Computed values

We ran RPA@r2SCAN on Be4SeS3 (I4mm) and found that its ΔH_mix relative to BeSe (P4/nmm) and BeS (P4/nmm) is -0.293 meV per atom.